Simulation summary

CuCs2Br5 (I4mm) was studied in r²SCAN+rVV10, where its effective mass of electrons equals 5.00 mₑ.